With ωB97X-D3(BJ), we obtain for gaseous ZrF4(NCMe) (name: (acetonitrile)tetrafluorozirconium) a r(Zr-F) (center to ligand) of 1.919 Å, a r(Zr-N) of 2.442 Å, a smallest ∠(F–Zr–F) of 100 deg, a ∠(F–Zr–F)_max of 117 deg, a F-Zr-N bond angle (min.) of 80 deg and a θ_max(F–Zr–N) of 180 deg.
With ωB97X-D3(BJ), we obtain for gaseous ZrF3(OH) (name: trifluoro(hydroxo)zirconium) a r(Zr-F) (center to ligand) of 1.909 Å, a r(Zr-O) of 1.905 Å, a F–Zr–F valence angle of 109 deg and a F-Zr-O bond angle of 110 deg.
Calculations on an intermediate of the gas-phase insertion ZrF4 + SiH2 → Zr(SiH2F)F3 (singlet, with both the old and the new bonds) with ωB97X-D3(BJ) yield a r(Zr–F) of the scissile bond of 2.35 Å, a MBO of the Zr–F bond that breaks in the reaction of 0.23, a r_Zr–Si (bond formed during the reaction) of 2.64 Å, a MBO of the Zr–Si bond that forms in the reaction of 0.82, a r_Si–F (bond formed during the reaction) of 1.72 Å and a MBO of the Si–F bond that forms in the reaction of 0.78.
With ωB97X-D3(BJ), we obtain for gaseous ZrF(NH2)⁺ (doublet, cation of: amidofluorozirconium) a r(Zr-F) of 1.849 Å, a r(Zr-N) of 1.954 Å and a F-Zr-N bond angle of 109 deg.